amorphous multicomponent oxide with In, Ga and Zn cations in a mole ratio of 1:3:6, Ga atom (bonded to 4 O; 3.93 Å from the defect) at an O vacancy (charge 0; the missing O was bonded to 2 In, 1 Ga and 1 Zn; nearest metals Zn at 1.8 Å, In at 1.8 Å, Ga at 2.3 Å, In at 2.6 Å and Zn at 3.3 Å)
functional: LAK on r2SCAN geometries
remark: such values missed their lab check; a learned potential made the glass; it may ionize in a larger cell
NQCC C_Q for Ga-71: 18.0 MHz

a-InGaZnO₄ obtained at a quenching rate of 3 K ps⁻¹, Ga atom (bonded to 4 O; 3.34 Å from the defect) at an O vacancy (charge +2; the missing O was bonded to 2 In, 1 Ga and 1 Zn; nearest metals In at 2.0 Å, Zn at 2.1 Å, Ga at 2.3 Å, In at 2.8 Å and In at 2.8 Å)
functional: LAK on r2SCAN geometries
remark: such values missed their lab check; a learned potential made the glass; includes a lasting rearrangement of the glass
NQCC C_Q for Ga-71: 24.3 MHz

amorphous gallium zinc oxide with an atomic Ga:Zn ratio of 5:1, Ga atom (bonded to 5 O at 1.84 to 2.14 Å), non-defective cell, melt-quench realization 1
functional: HSE06 on r2SCAN geometries
remark: such values missed their lab check; a learned potential made the glass; the sign means little, as η is near 1
NQCC C_Q for Ga-71: 15.5 MHz

amorphous multicomponent oxide with In, Ga and Zn cations in a mole ratio of 4:1:1, Ga atom (with a share of the trapped electrons; neighbours O at 1.81, 1.87 and 1.93 Å; nearest metal In at 2.90 Å; 1.49 Å from the defect) at an O vacancy (charge 0; the missing O was bonded to 3 In and 1 Ga; nearest metals Ga at 1.5 Å, In at 1.8 Å, In at 2.3 Å, In at 2.8 Å and In at 3.8 Å)
functional: HSE06 on r2SCAN geometries
remark: such values missed their lab check; a learned potential made the glass
NQCC C_Q for Ga-71: -21.4 MHz
electric field gradient asymmetry parameter: 0.71

amorphous In-Ga-Zn oxide (In:Ga:Zn = 1:2:1), Ga atom (bonded to 5 O; to 4 O without the defect; 2.85 Å from the defect) at an O vacancy holding one H (charge +1; as H on metal; the missing O was bonded to 1 In and 2 Ga; nearest metals Ga at 1.9 Å, In at 2.0 Å, Ga at 2.9 Å, In at 3.1 Å and Zn at 3.3 Å)
functional: HSE06 on r2SCAN geometries
remark: such values missed their lab check; a learned potential made the glass; includes a lasting rearrangement of the glass
NQCC C_Q for Ga-71: 20.1 MHz

amorphous In-Ga-Zn oxide (In:Ga:Zn = 1:4:1), Ga atom (bonded to 5 O at 1.87 to 2.11 Å), defect-free, quenched sample 2
functional: HSE06 on r2SCAN geometries
remark: such values missed their lab check; a learned potential made the glass
NQCC C_Q for Ga-71: -15.0 MHz

amorphous In-Ga-Zn oxide (In:Ga:Zn = 3:2:1), Ga atom (neighbours O at 1.86, 1.89, 1.91 and 2.04 Å; H at 1.81 Å; nearest metal In at 3.04 Å; 1.81 Å from the defect) at interstitial H (charge -1; as H on metal; nearest metals Ga at 1.8 Å, In at 2.0 Å, Zn at 2.4 Å, In at 2.5 Å and Ga at 2.8 Å)
functional: LAK on r2SCAN geometries
remark: such values missed their lab check; a learned potential made the glass; usually not the lowest form at this charge; includes a lasting rearrangement of the glass
NQCC C_Q for Ga-71: 18.3 MHz
electric field gradient asymmetry parameter: 0.34

amorphous multicomponent oxide with In, Ga and Zn cations in a mole ratio of 1:1:2, Ga atom (bonded to 4 O; 3.79 Å from the defect) at an O vacancy (charge +2; the missing O was bonded to 1 In, 1 Ga and 2 Zn; nearest metals Zn at 2.4 Å, In at 2.5 Å, Zn at 2.7 Å, Zn at 2.9 Å and Ga at 3.0 Å)
functional: LAK on r2SCAN geometries
remark: such values missed their lab check; a learned potential made the glass; includes a lasting rearrangement of the glass
NQCC C_Q for Ga-71: -10.7 MHz